DFT results

crystal, symmetry, functional, remark, surface energy per unit area [J/m^2]
Sr₂₃SiO₂₄(010) slab, Amm2, DFT-r2SCAN, may be polar, 0.6